When a Ga atom (bonded to 4 O; to 5 O without the defect; 3.90 Å from the defect) at an O vacancy (charge +2; the missing O was bonded to 1 In, 1 Ga and 1 Zn; nearest metals Zn at 1.7 Å, In at 2.1 Å, Ga at 2.9 Å, Zn at 3.2 Å and Zn at 3.5 Å) in non-crystalline InGaZnO₄ formed by cooling at 270 kelvin per picosecond is calculated with HSE06 on r²SCAN geometries (remark: such values missed their lab check; a learned potential made the glass; includes a lasting rearrangement of the glass; the sign means little, as η is near 1), the quadrupole coupling C_Q of ⁷¹Ga is 24.8 MHz.